At the r²SCAN ΔSCF on HSE06 geometries level, a Si atom (bonded to 4 O at 1.57 to 1.79 Å; 2.8 Å from the defect's centre; 5.0 Å into the amorphous SiO2 from the interface at the C face (000-1) of 4H-SiC) at an O vacancy (charge +2; 2.3 Å into the amorphous SiO2 from the interface at the C face (000-1) of 4H-SiC) in a stack of nitrided SiO2 on the polar faces of 4H-SiC (remark: atoms' shifts narrowly missed their lab check; one small model of the interface; the frozen core made Si's shifts 12% too large in test molecules; not converged with the cell's size) shows a core-level Si 2p binding-energy shift (relative to the same atom without the defect) of 1.99 eV.

At the r²SCAN + one-dimensional multiphonon theory with HSE06 coupling level, magnesium substituting for tin (Mg_Sn) in rutile tin(IV) oxide (N↑ − N↓ equivalent to 2 μB at q = 0 and 1 μB at q = -1) (remark: the spin is unsure; a lower electronic state was found; depends on the cell's size; such values missed their lab check badly, and real capture can be far faster) shows a direct multiphonon capture cross-section at 300 K (hole capture at charge -1) of 7.4e-15 cm².

According to r²SCAN+rVV10, the reaction Y-O-H* + SiMe3(NMe2) → Y-O-SiMe3* + HNMe2 (next cycle's ligand exchange; following O-H* + YCp3 → O-Y(C5H5)2* + CpH and then O-Y(C5H5)2* + H2O → O-Y(C5H5)(OH)* + CpH and then O-Y(C5H5)(OH)* + H2O → O-Y(OH)2* + CpH; the grafted Y is bonded to three O and one OH of the surface) on OH-terminated α-cristobalite SiO2(101) with 4.9 OH nm⁻² as single silanols (lateral cell size 1.63 nm²) (remark: a surface group had already gained or lost an atom, unlike in the equation; the reference surface relaxed to a lower form; the starting fragment isn't quite the equation's) has a length of the new Si-O bond in the product of 1.62 Å.

At the hybrid DFT (HSE06) level, hydrogen in an interstitial position (H_i) in zincblende indium monophosphide (F-43m) (charge 0, spin 1/2, about C3v symmetry, nucleus: P with 4 In at 2.55 to 2.58 Å, 2.58 Å from the atom with the most spin, mean of 3 alike) (remark: this charge is never the stable one; the isotropic part lacks core polarization) shows a principal ³¹P hyperfine value (smallest in size) of 146 MHz, a principal ³¹P hyperfine value (middle in size) of 149 MHz and a principal ³¹P hyperfine value (largest in size) of 203 MHz.

According to RPBE//rev-vdW-DF2, the reaction H2* → 2 H* on Ru(0001) precovered with 6.9 Cl per nm² (1.02 nm² cell) (remark: any barrier to entering the layer is left out) has an energy of the transition state relative to the gas-phase reactant of 0.45 eV.

At the optB88-vdW//rev-vdW-DF2 level, the reaction AlCl3* → AlCl2* + Cl* on Al-terminated θ-CuAl2(001) precovered with 2.2 dmap per nm² (1.83 nm² cell, dmap: 1-dimethylamino-2-propoxide) (remark: the same calculation in rev-vdW-DF2 missed its lab check on clean surfaces' barriers; the layer rearranges into a higher form than its reference, and a lower one may exist; the clean surface's cell may differ in width) shows an energy of the transition state less that on the clean surface, both relative to the gas of 0.03 eV.

According to r²SCAN on r²SCAN+rVV10 geometries, an S atom (in C2H5S; bonded to C, and to 3 La of the surface) of reacted EtSH (split into C2H5S (on La) and H (on O)) on clean (0001) surface of hexagonal La2O3 (surface coverage 0.83 nm⁻²) (remark: other products may be lower; a little less sure, as it converged slowly) has a Bader charge of S (with the core hole, counting its charge) of -0.39 e and an adsorbate's gain of Bader electrons with the core hole (which overstates the charge transfer) of 0.26.

At the LAK with a full core hole on r²SCAN geometries level, an O atom (neighbours Zn at 2.04 Å (which has 4 O), In at 2.11 Å (5 O), In at 2.19 Å (5 O), In at 2.33 Å (6 O)) in amorphous indium zinc oxide with an atomic In:Zn ratio of 1:2 (quenched, defect-free, sample ID 2, 1 eV broadening applied, energy calibrant: measured ZnO peak) (remark: not checked against measurements; a learned potential made the glass) shows a peak cross-section of the O K-edge absorption (1st of 2 peaks) of 0.99 Mb and a peak cross-section of the O K-edge absorption (2nd of 2 peaks) of 0.72 Mb.

At the optB86b-vdW on r²SCAN geometries level, vacancy-mediated migration of lithium in orthorhombic MoN (molybdenum mononitride) (Pnma) (on the Mo site, paired with a V_Mo, axes b < c < a, rich limits from the pure elements or spontaneous vacancy formation, competing phases ignored) (remark: the same calculation in r2SCAN missed its lab check; the perfect host can distort, which makes this less sure; a structure wasn't relaxed in its final electronic state; diffusion in real samples may be far faster) shows an activation energy of diffusion with equilibrium vacancies (Mo-rich) of 3.76 eV and an activation energy of diffusion with equilibrium vacancies (N-rich) of 2.69 eV.

According to DFT (r2SCAN), an ordered alloy with Mn on 1 of 16 Mo sites in Mo (molybdenum) (Im-3m) (Mo15Mn cell in Pm-3m, no net charge, uniaxial-stress tension in [100], other stress components zero) has a distance between the Mo-Mo neighbours that the load stretches most (at 12.5% tensile strain) of 3.593 Å, a distance between the Mo-Mo neighbours that the load stretches most (at 13.4% tensile strain) of 3.623 Å, a distance between the Mo-Mo neighbours that the load stretches most (at 15% tensile strain) of 3.683 Å and a distance between the Mo-Mo neighbours that the load stretches most (at 17.5% tensile strain) of 3.738 Å.

At the transition-state theory on r²SCAN+rVV10 level, one Kr atom in Al3O3N in the amorphous state (at the bottleneck of one simulation cell, centered 2 Å from the nearest atom of the unperturbed glass, shortest guest–host contact Kr···Al 2.44 Å) (remark: not checked against measurements; a learned potential made the glass; bonds of the glass change; what the saddle joins is unconfirmed; the top is approximate, as no saddle converged; uncertain by an order of magnitude or more; a real film may be far more permeable) shows a log10 of the permeability in mol/(m s Pa) (that cell's, dilute gas, 25 °C) of -117.2, a log10 of the permeability in mol/(m s Pa) (that cell's, dilute gas, 200 °C) of -79.3 and a log10 of the permeability in mol/(m s Pa) (that cell's, dilute gas, 400 °C) of -60.1.

According to HSE06 on r²SCAN geometries, a recoiling Ga atom in GaN (P63mc) (wurtzite structure, bonded to 4 N, 192-atom cell at 0 K, kicked along [-0.52 1 -0.48 0.13], 41° from pointing at a bonded neighbour, on a line that passes 0.5 Å from the Ga atom 3.2 Å ahead, one trajectory after a recoil of 46.9 eV) (remark: not checked against measurements) has a potential energy over the perfect crystal's (at the trajectory's highest frame) of 37.52 eV.

According to r²SCAN+rVV10//rev-vdW-DF2, the reaction Co(iPr-amd)2* → Co(CH3CH(CH2)NC(CH3)NCH(CH3)CH3)(iPr-amd)* + H* on Co/Si-terminated CoSi(100) precovered with 5.1 Cl per nm² (1.56 nm² cell, iPr-amd: N,N'-diisopropylacetamidinate) (remark: the same calculation in rev-vdW-DF2 missed its lab check on clean surfaces' barriers; the energy of spin polarization is rev-vdW-DF2's; includes a transfer of charge that depends on the cell, and is probably overstated; the surface itself rearranges; the layer rearranges into a higher form than its reference, and a lower one may exist; the slab's lower magnetic state isn't used; may be off by tenths of an eV, from the treatment of spin; may be bound too weakly, as this method favours another spin) has an activation barrier from the adsorbed reactant of 1.22 eV.

At the r²SCAN+rVV10 level, P substituting for Ti at the coincidence interface of C54 TiSi2(001) with two sheets of graphene (one solute atom per 0.59 nm², matched at 1:4 surface cells, rotated by 0.1°, graphene strained by -2.8% and -3.4%, with a the shortest axis and c the longest) (remark: not checked against measurements; an idealized interface, with no sites tried inside the graphene; the solute relaxes over 1 Å off that site) shows a segregation energy from a substitutional site in bulk TiSi2 (negative if bound) (most stable site) of -3.20 eV.

According to r²SCAN on r²SCAN+rVV10 geometries, the adsorbed product of the step O-AlMeCl* + H2O → O-AlCl(OH)* + CH4 (earlier: AlMe2Cl monomer binds at O-H and loses Me as CH4) on hydroxylated m-HfO2(-111) slab with 2.3 singly coordinated and 2.3 bridge-bonded OH groups per nm² of surface (surface coverage 0.76 nm⁻²) (remark: the product may have lower forms) has a shift of the vacuum level by the adsorbate (relative to the adsorbate-free surface) of 0.25 eV.

At the HSE06 on r²SCAN geometries level, an In atom (neighbours O at 2.04, 2.09, 2.13, 2.13 and 2.39 Å; nearest metal Ga at 3.12 Å; 2.67 Å from the defect) at an O vacancy (charge +2; the missing O was bonded to 1 In and 2 Ga; nearest metals Ga at 2.5 Å, In at 2.7 Å, In at 3.4 Å, Ga at 3.6 Å and Ga at 3.7 Å) in amorphous indium gallium oxide with an atomic In:Ga ratio of 1:5 (remark: such values missed their lab check, which had only other elements; a learned potential made the glass; includes a lasting rearrangement of the glass) shows a quadrupole coupling C_Q of ¹¹⁵In of -256 MHz and a field-gradient asymmetry η of 0.60.

At the r²SCAN+rVV10 level, the band of the bend of NH bonded to two Si (one mode per cell) at the reacting site before the step N-H* + SiMe3(NMe2) → N-SiMe3* + HNMe2 on amorphous Si3N4 with 4.3 NH2 and 4.3 NH per nm² (1.2 nm² cell) (remark: such values missed their lab check in r2SCAN+rVV10; one small patch, and a learned potential made the glass) shows a harmonic wavenumber of 989 cm-1 and a harmonic wavenumber with D in place of H of 787 cm-1.

At the optB88-vdW on rev-vdW-DF2 geometries level, an ordered monolayer of the phosphonic acid C10H6F17O3P (R-PO(OH)2 → RPO3H* + ½ H2, R = 1H,1H,2H,2H-perfluorodecyl) on clean RuAl(110) surface (Γ = 2.28 molecules nm⁻², 2/cell) (remark: this kind of calculation missed its lab check; r2SCAN+rVV10's magnetism here may be an artefact; such changes were mostly too negative; noisy by about 0.05 eV) shows a change in work function on coating of -1.35 eV.

At the BEEF-vdW on rev-vdW-DF2 geometries level, an ordered monolayer of the phosphonic acid C4H11O3P (R-PO(OH)2 → RPO3* + H2, R = butyl) on pristine Au(111) (Γ = 4.58 molecules nm⁻², 1/cell) (remark: this kind of calculation missed its lab check; such changes were mostly too negative; without the herringbone reconstruction) shows a change in work function on coating of 0.27 eV.

At the r²SCAN+rVV10//rev-vdW-DF2 level, CH2OH adsorbed on Ir(111) with an Cl precoverage of 7.8 nm⁻² (lateral cell area: 1.03 nm²) (remark: the same calculation in rev-vdW-DF2 missed its lab check on clean surfaces; the layer rearranges into a higher form than its reference, and a lower one may exist; the search may have missed a lower arrangement of the layer) shows a formation energy (against CH4(g), H2O(g) and H2(g)) of 1.25 eV and a change in adsorption energy from the clean surface (positive if weaker) of 0.57 eV.

According to RPBE-D3//r²SCAN+rVV10, B2H6 on a fluorinated bixbyite Y2O3(111) slab with 3.1 F in bridging sites per nm² (coverage 0.52 per nm², reacted: 1 of its B on 1 O and 1 Y, 1 of its B on 1 Y, 2 of its H on 1 Y, rearranged, and in the adsorbate 1 B-H bond opened) (remark: not checked against measurements; other products may be lower) has a reactive adsorption energy from the gas (negative if exothermic) of -1.61 eV.

At the r²SCAN ΔSCF on r²SCAN+rVV10 geometries level, an O atom (in ClMoO2; bonded to Mo, and to Zr of the surface; O-Mo 1.78 Å, O-surface Zr 2.14 Å) of reacted MoO2Cl2 (split into ClMoO2 (on O and Zr) and Cl (on Zr)) on pristine monoclinic ZrO2(001) (surface coverage 0.93 nm⁻²) (remark: its lab check passed, but had no case like this; the surface is metastable, as it has a lower form; other products may be lower) shows a core-level O 1s binding energy (from the vacuum level of the adsorbate-free surface, calibrated to one measured line) of 536.73 eV, a core-level O 1s binding-energy shift (relative to the substrate's own line) of 1.06 eV, an initial-state part of the O 1s shift (relative to the substrate's own line) of 1.20 eV and a final-state (screening) part of the O 1s shift (relative to the substrate's own line) of -0.14 eV.

According to ωB97M-V/SMD//B3LYP-D4, B-N bond hydrolysis (aq) of the BN cluster model B(OH)2-NHBH2 (in neat water with 3 additional explicit waters, associative route) (remark: this method missed its lab check; a lower path may exist) has a gas-phase electronic part of the Gibbs energy barrier at 25 °C of 102.1 kJ/mol, a continuum solvation part of the Gibbs energy barrier at 25 °C of -37.7 kJ/mol, a zero-point part of the Gibbs energy barrier at 25 °C of -6.0 kJ/mol and a thermal enthalpy part of the Gibbs energy barrier at 25 °C of -1.5 kJ/mol.

According to PBEsol ΔSCF on r²SCAN+rVV10 geometries, a Cl atom (in Cl3Si; bonded to Si, and to Rh of the surface; one of 2 alike) of the adsorbed product of the step SiCl4 → SiCl3* + Cl* on pristine Rh(111) (surface coverage 1.01 nm⁻²) (remark: its lab check passed, but had no case like this; the product may have lower forms) has a core-level Cl 2p3/2 binding energy (from the Fermi level, calibrated to one measured line) of 199.04 eV.

At the DFT (r2SCAN) level, an O atom (bonded to 2 In and 2 Zn; 3.28 Å from the defect) at interstitial H (charge -1; as a hydroxyl; nearest metals Ga at 2.5 Å, In at 2.6 Å, In at 2.7 Å, Zn at 2.8 Å and In at 2.8 Å) in In-Ga-Zn oxide (amorphous, 3:1:1 metal atomic ratio) (remark: such values missed their lab check; a learned potential made the glass; it may ionize in a larger cell; metals trap two of the electrons, and in HSE06 such forms are almost never as stable as charge +1) shows a quadrupole coupling C_Q of ¹⁷O of 2.60 MHz and a field-gradient asymmetry η of 0.66.

At the LAK on r²SCAN geometries level, a Ga atom (bonded to 4 O; 2.98 Å from the defect) at an O vacancy holding two H (charge 0; as two H on metals; the missing O was bonded to 3 Ga; nearest metals Ga at 1.6 Å, Ga at 2.1 Å, Ga at 2.4 Å, In at 3.3 Å and Ga at 3.4 Å) in amorphous indium gallium oxide with an atomic In:Ga ratio of 1:1 (remark: such values missed their lab check; a learned potential made the glass; includes a lasting rearrangement of the glass; the sign means little, as η is near 1) shows a quadrupole coupling C_Q of ⁷¹Ga of 16.3 MHz.

According to TASK, near-interface O interstitial in Si2N2O/Si(001) (0.3 Å into the Si from interface 2, bonded to 2 Si at charge 0, bonded to 2 Si at charge -2) (remark: one site in one model; a metastable level in HSE06; its rebonding leaves an atom further out short of a bond; the defect moves or rebonds away from this site; the same calculation in HSE06 missed its lab check) has a transition level above valence band of Si (-1/-2) of 0.22 eV.

At the hybrid DFT (HSE06) level, N on O's site next to Si on Hf's site in HfSiO4 (I41/amd) (charge 0, spin 1/2, about Cs symmetry, nucleus: N with 2 Si at 1.78 to 1.93 Å and 1 Hf at 2.41 Å, part of the defect and with the most spin) shows a net p spin on the atom (in its PAW sphere) of 0.567 electrons.

At the hybrid DFT (HSE06) level, the magnesium–yttrium complex (Mg_Al–Y_Al) in 2H-aluminium nitride (charge 0, spin 1/2, about Cs symmetry, nucleus: Al with 4 N at 1.87 to 1.90 Å, 4.52 Å from the atom with the most spin, mean of 2 alike) (remark: the isotropic part lacks core polarization) shows a principal ²⁷Al hyperfine value (smallest in size) of -0.12 MHz, a principal ²⁷Al hyperfine value (middle in size) of -0.14 MHz and a principal ²⁷Al hyperfine value (largest in size) of 3.86 MHz.

According to LC-ωPBE-D3(BJ)/SMD//B3LYP-D4, H3PO4-assisted hydrolysis of the Si-O bond of Si(CH2CH2CF3)(OH)2-OSiH3 in water (cluster model of a low-k film or silane monolayer) (associative attack at 1 molar etchant, with 3 more water molecules included explicitly) (remark: this method missed its lab check) has a Gibbs energy barrier at 25 °C (largest rise from the reactants or any minimum reached first) of 94.7 kJ/mol and a log10 of the Eyring rate per bond in s⁻¹ (25 °C, 1 mol/L of etchant) of -3.8.

At the r²SCAN with a full core hole level, an O atom (neighbours Zn at 1.98 Å (which has 4 O), Zn at 1.99 Å (4 O), Zn at 2.04 Å (4 O), In at 2.24 Å (5 O)) in amorphous indium zinc oxide with an atomic In:Zn ratio of 1:1 (quenched, defect-free, sample ID 7, 1 eV broadening applied, energy calibrant: measured ZnO peak) (remark: not checked against measurements; a learned potential made the glass) shows a peak cross-section of the O K-edge absorption (1st of 3 peaks) of 1.13 Mb, a peak cross-section of the O K-edge absorption (2nd of 3 peaks) of 0.90 Mb and a peak cross-section of the O K-edge absorption (3rd of 3 peaks) of 0.39 Mb.

According to ωB97M-V//ωB97X-D3(BJ), the gas-phase conversion of WH3Cl2 to WH4Cl via protonolysis by H2 with release of HCl (remark: this method missed its lab check on transition metals' reaction enthalpies; strong spin-orbit coupling is left out) has a reaction enthalpy at 298 K of 137.1 kJ/mol, a Gibbs energy of reaction at 100 °C and 1 bar of 126.3 kJ/mol, a Gibbs energy of reaction at 200 °C and 1 bar of 123.5 kJ/mol, a Gibbs energy of reaction at 300 °C and 1 bar of 120.8 kJ/mol and a Gibbs energy of reaction at 400 °C and 1 bar of 118.2 kJ/mol.